DFT results

Within r2SCAN+rVV10, a substrate-free ZrO₂ film with a thickness of 6 cation layers, cut parallel to the (110) plane of the polar Pca21 crystal (polar axis c, bare) (remark: this method missed its lab check) is found to have a (d_1,2 − d_bulk)/d_bulk for cation planes numbered from the surface (mean over both sides of the slab) of -18.4 %, a (d_2,3 − d_bulk)/d_bulk for cation planes numbered from the surface (mean over both sides of the slab) of 9.5 % and a (d_3,4 − d_bulk)/d_bulk for cation planes numbered from the surface (mean over both sides of the slab) of -9.7 %.
Within r2SCAN+rVV10, a suspended 5-cation-layer-thick membrane cut parallel to the (011) plane of polar orthorhombic HfO₂ (Pmn2_1) (indexed on a 3.4 × 5.1 × 3.8 Å cell, bare, faces named by its polarization as cut) (remark: this method missed its lab check; the film left that phase as it relaxed, and what it became depends on the search) is found to have an expansion (+) or contraction (−) of the 1–2 cation layer spacing relative to bulk (numbering starts at the face the polarization points toward) of 3.7 %, an expansion (+) or contraction (−) of the 2–3 cation layer spacing relative to bulk (numbering starts at the face the polarization points toward) of 3.3 %, an expansion (+) or contraction (−) of the 3–4 cation layer spacing relative to bulk (numbering starts at the face the polarization points toward) of 3.3 % and an expansion (+) or contraction (−) of the 4–5 cation layer spacing relative to bulk (numbering starts at the face the polarization points toward) of 3.7 %.